| Crystal | System | Functional | Remark | Result |
|---|---|---|---|---|
| a-InGaZnO4 at a low density of 5.53 g/cm³ | Ga atom (bonded to 4 O at 1.82 to 1.88 Å), quenched structure 4, no defects | LAK on r²SCAN geometries | such values missed their lab check; a learned potential made the glass | ⁷¹Ga quadrupolar coupling constant C_Q 25.5 MHz |
| a-InGaO (In:Ga = 2:1) | Ga atom (bonded to 5 O; 3.04 Å from the defect) at an O vacancy holding two H (charge +2; as one H on metal and a hydroxyl; the missing O was bonded to 4 In; nearest metals In at 2.1 Å, In at 2.2 Å, In at 2.3 Å, In at 2.6 Å and In at 3.6 Å) | LAK on r²SCAN geometries | such values missed their lab check; a learned potential made the glass | ⁷¹Ga quadrupolar coupling constant C_Q 13.4 MHz |
| a-Ga2O3 | Ga atom (bonded to 4 O; 3.35 Å from the defect) at interstitial H (charge +1; as a hydroxyl; nearest metals Ga at 2.5 Å, Ga at 2.6 Å, Ga at 2.9 Å, Ga at 3.0 Å and Ga at 3.3 Å) | LAK on r²SCAN geometries | such values missed their lab check; a learned potential made the glass | ⁷¹Ga quadrupolar coupling constant C_Q -16.4 MHz |
| amorphous multicomponent oxide with In, Ga and Zn cations in a mole ratio of 5:1:3 | Ga atom (bonded to 4 O; 3.93 Å from the defect) at interstitial H (charge -1; as a hydroxyl; nearest metals Zn at 2.3 Å, Zn at 2.6 Å, Zn at 2.6 Å, In at 2.7 Å and Ga at 3.0 Å) | HSE06 on r²SCAN geometries | such values missed their lab check; a learned potential made the glass; it may ionize in a larger cell; metals trap two of the electrons, and in HSE06 such forms are almost never as stable as charge +1 | ⁷¹Ga quadrupolar coupling constant C_Q 19.3 MHz |
| a-InGaO (In:Ga = 1:5) | Ga atom (bonded to 5 O; to 6 O without the defect; 2.28 Å from the defect) at an O vacancy holding one H (charge +1; as H on metal; the missing O was bonded to 3 Ga; nearest metals Ga at 1.8 Å, Ga at 2.2 Å, Ga at 2.3 Å, Ga at 2.8 Å and Ga at 3.4 Å) | DFT-r2SCAN | such values missed their lab check; a learned potential made the glass | ⁷¹Ga quadrupolar coupling constant C_Q -20.5 MHz; quadrupole asymmetry parameter η 0.49 |
| amorphous multicomponent oxide with In, Ga and Zn cations in a mole ratio of 1:3:2 | Ga atom (bonded to 4 O at 1.82 to 1.88 Å), quenched structure 3, no defects | DFT-r2SCAN | such values missed their lab check; a learned potential made the glass | ⁷¹Ga quadrupolar coupling constant C_Q 23.3 MHz; quadrupole asymmetry parameter η 0.42 |
| a-GaZnO (Ga:Zn = 2:1) | Ga atom (bonded to 5 O; 3.88 Å from the defect) at an O vacancy (charge 0; the missing O was bonded to 3 Ga; nearest metals Ga at 1.4 Å, Ga at 1.6 Å, Ga at 2.3 Å, Zn at 3.2 Å and Ga at 3.3 Å) | LAK on r²SCAN geometries | such values missed their lab check; a learned potential made the glass | ⁷¹Ga quadrupolar coupling constant C_Q -16.4 MHz |
| amorphous In-Ga-Zn oxide (In:Ga:Zn = 10:1:1) | Ga atom (bonded to 4 O; 3.64 Å from the defect) at an O vacancy holding one H (charge -1; as H on metal; the missing O was bonded to 3 In; nearest metals In at 2.1 Å, In at 2.1 Å, In at 3.1 Å, In at 3.6 Å and Ga at 3.7 Å) | DFT-r2SCAN | such values missed their lab check; a learned potential made the glass; it may ionize in a larger cell; metals trap two of the electrons, and in HSE06 such forms are almost never as stable as charge +1; includes a lasting rearrangement of the glass; the sign means little, as η is near 1 | ⁷¹Ga quadrupolar coupling constant C_Q -5.6 MHz; quadrupole asymmetry parameter η 0.93 |
| amorphous In-Ga-Zn oxide (In:Ga:Zn = 2:3:1) | Ga atom (bonded to 4 O at 1.81 to 1.87 Å), defect-free, quenched sample 1 | HSE06 on r²SCAN geometries | such values missed their lab check; a learned potential made the glass | ⁷¹Ga quadrupolar coupling constant C_Q 19.0 MHz |
| a-InGaO (In:Ga = 1:1) | Ga atom (bonded to 4 O; 3.48 Å from the defect) at an O vacancy holding two H (charge +2; as one H on metal and a hydroxyl; the missing O was bonded to 1 In and 2 Ga; nearest metals In at 2.0 Å, Ga at 2.2 Å, Ga at 2.2 Å, Ga at 3.2 Å and In at 3.3 Å) | HSE06 on r²SCAN geometries | such values missed their lab check; a learned potential made the glass; the structure isn't a minimum in HSE06 | ⁷¹Ga quadrupolar coupling constant C_Q -19.7 MHz |
| a-GaZnO (Ga:Zn = 5:1) | Ga atom (bonded to 4 O at 1.77 to 1.88 Å) (the lower in coupling of 2 such), quenched structure 2, no defects | HSE06 on r²SCAN geometries | such values missed their lab check; a learned potential made the glass; the sign means little, as η is near 1 | ⁷¹Ga quadrupolar coupling constant C_Q -25.8 MHz |
| amorphous multicomponent oxide with In, Ga and Zn cations in a mole ratio of 1:4:1 | Ga atom (bonded to 4 O at 1.84 to 1.89 Å), quenched structure 1, no defects | HSE06 on r²SCAN geometries | such values missed their lab check; a learned potential made the glass | ⁷¹Ga quadrupolar coupling constant C_Q -7.5 MHz |
| amorphous multicomponent oxide with In, Ga and Zn cations in a mole ratio of 2:1:2 | Ga atom (bonded to 5 O at 1.85 to 2.02 Å), quenched structure 3, no defects | DFT-r2SCAN | such values missed their lab check; a learned potential made the glass; the sign means little, as η is near 1 | ⁷¹Ga quadrupolar coupling constant C_Q -11.0 MHz; quadrupole asymmetry parameter η 0.91 |
| amorphous multicomponent oxide with In, Ga and Zn cations in a mole ratio of 2:2:1 | Ga atom (bonded to 4 O; 2.59 Å from the defect) at interstitial H (charge -1; as H on metal; nearest metals In at 2.0 Å, Ga at 2.1 Å, In at 2.2 Å, Ga at 2.6 Å and Ga at 3.0 Å) | DFT-r2SCAN | such values missed their lab check; a learned potential made the glass; usually not the lowest form at this charge | ⁷¹Ga quadrupolar coupling constant C_Q -18.5 MHz; quadrupole asymmetry parameter η 0.65 |
| a-GaZnO (Ga:Zn = 1:1) | Ga atom (bonded to 4 O at 1.80 to 1.90 Å), quenched structure 2, no defects | r²SCAN with semicore states | such values missed their lab check; a learned potential made the glass | ⁷¹Ga quadrupolar coupling constant C_Q 15.5 MHz |
| amorphous In-Ga-Zn oxide (In:Ga:Zn = 4:2:3) | Ga atom (bonded to 4 O; 2.80 Å from the defect) at interstitial H (charge -1; as a hydroxyl; nearest metals Ga at 2.4 Å, Zn at 2.5 Å, Ga at 2.8 Å, Ga at 2.9 Å and In at 3.0 Å) | DFT-r2SCAN | such values missed their lab check; a learned potential made the glass; it may ionize in a larger cell; metals trap two of the electrons, and in HSE06 such forms are almost never as stable as charge +1; includes a lasting rearrangement of the glass | ⁷¹Ga quadrupolar coupling constant C_Q 13.0 MHz; quadrupole asymmetry parameter η 0.79 |